| Crystal | Case | Theory | Result |
|---|---|---|---|
| 4H-SiC(000-1) that is otherwise covered with H | reaction SiF4(g) → SiF3* + F* (dissociative adsorption) at two neighbouring top atoms (bare C and bare C), 0.98 nm² slab cell | r2SCAN+rVV10 | length of the newly formed Si-C bond in the product 1.82 Å; length of the newly formed F-C bond in the product 1.46 Å |
| fluorine-passivated Si(100)-2×1 surface with one fluorine atom on each dimer atom | etch step CF3(g) → CF3 (on the site's neighbour Si), with none of the surface's bonds parted (the first reaction of CF3• near the Si-Si back bond of (*Si)2(*SiF)SiF), periodic slab with a lateral area of 1.18 nm² | r2SCAN+rVV10 | new Si-C bond length in the product 2.00 Å |